Calculated properties

According to r²SCAN, Zn diffusion along the Σ11 (113)[1-10] symmetric tilt grain boundary in fcc Ir (remark: this method missed its lab check) has a migration energy of the Zn–vacancy pair on Ir sites along [1-10] of 1.46 eV and a migration energy of the Zn–vacancy pair on Ir sites along [33-2] of 2.51 eV.